DFT results

| compound | space group | theory | calculated band gap [eV] |
|---|---|---|---|
| Ag₄SbSe₄ | C2/m | HSE06 | 0.00 |